[HSE] Ga₉In₂Mg (P4/mmm, tetragonal), In-site Pb, on 1 of 8 sublattice sites: D(E) averaged from about 0.4 eV below to about 0.4 eV above E_F = 0.337 states/eV per atom
[optB86b-vdW] AuTi₄SbN₂ (P6̄m2, hexagonal): D(E) averaged from about 0.4 eV below to about 0.4 eV above E_F = 0.732 states/eV per atom
[GGA-PBEsol] AlB2-type scandium diboride (P6/mmm, hexagonal): D(E) averaged from about 0.4 eV below to about 0.4 eV above E_F = 0.297 states/eV per atom
[r²SCAN] SnAlTi₂ (P4/mmm, tetragonal): D(E) averaged from about 0.4 eV below to about 0.4 eV above E_F = 0.670 states/eV per atom
[optPBE-vdW] La2Ir2Pt2P3 (I-4m2), As substituting for P (5-fold site), 1 in 12: D(E) averaged from about 0.4 eV below to about 0.4 eV above E_F = 0.388 states/eV per atom
[v2-sregTM] theta-CuAl₂ (I4/mcm, tetragonal), Cu-site Mg, 25% Mg substitution: D(E) averaged from about 0.4 eV below to about 0.4 eV above E_F = 0.313 states/eV per atom
[HISS] La4Au3Ag (Pm): D(E) averaged from about 0.4 eV below to about 0.4 eV above E_F = 0.652 states/eV per atom
[optPBE-vdW] copper iron tin sulphide (P4̄2m, tetragonal): D(E) averaged from about 0.4 eV below to about 0.4 eV above E_F = 0.385 states/eV per atom, largest atomic spin magnetic moment = 3.036 Bohr magnetons
[GGA-PBEsol] Cu₆AgPt (P4/mmm, tetragonal), Ag-site Au, on 1 of 4 sublattice sites: D(E) averaged from about 0.4 eV below to about 0.4 eV above E_F = 0.289 states/eV per atom
[rMS-RPBEl] Sn₂GeSi (C2/m, monoclinic): D(E) averaged from about 0.4 eV below to about 0.4 eV above E_F = 0.160 states/eV per atom
[GGA-PBEsol] Ge5Si7C4 (P1), neutral Si vacancy (site 1 of 7), 32-atom cell: D(E) averaged from about 0.4 eV below to about 0.4 eV above E_F = 0.165 states/eV per atom
[HISS] 2H-tantalum disulphide (P6₃/mmc, hexagonal), Ta-site Rh, on 1 of 8 sublattice sites (remark: doubtful: the cells may differ in a second way, such as a distortion that only some of them made, so their differences needn't come from the stated change): D(E) averaged from about 0.4 eV below to about 0.4 eV above E_F = 0.243 states/eV per atom